[rev-vdW-DF2] chd adsorbed on Ir(111) precovered with 2.9 CH2CHCH2 per nm², 1.03 nm² cell, chd: 1,3-cyclohexadiene (remark: the layer rearranges into a higher form than its reference, and a lower one may exist): d(C_ads–Ir_surf), shortest = 2.12 Å, maximum C–C bond distance in the adsorbate = 1.52 Å